Simulation summary

## LaCu13 (space group Fm-3c)
DFT (r2SCAN) results
absorption cross section per unit volume of a small sphere in water from 400 to 700 nm: 19 μm²/μm³
absorption cross section per unit volume of a small sphere in water from 700 to 1350 nm: 3.1 μm²/μm³

## BaNiSn (space group P2<sub>1</sub>/c)
DFT (r2SCAN) results
absorption cross section per unit volume of a small sphere in water from 400 to 700 nm: 22 μm²/μm³
absorption cross section per unit volume of a small sphere in water from 700 to 1350 nm: 7.0 μm²/μm³